First-principles data

compound & method & remark & Re_Mo–V_Mo pair migration barrier [eV] \\
\hline
Re in bcc Mo (lattice diffusion) & RPBE & the same calculation in r2SCAN missed its lab check & 1.44 \\